Computed values

formula, space group, case, theory, remark, result
alpha-quartz SiO2, "P3_221, No. 154", "Pt_i, net spin 1 μB at charge -1 and 0 μB at charge -2, in a metastable form at charge -2", DFT (r2SCAN), one charge is never the lowest (negative U); such values missed their lab check, free-to-bound emission linewidth at 0 K (hole capture in charge state -2) 0.53 eV
4H-SiC, -, "Mn_Si, on the quasi-cubic site of Si, net spin 3 μB at charge 0 and 4 μB at charge -1", DFT (r2SCAN), such values missed their lab check, PL band width W(0 K) for electron capture by the 0 state 0.40 eV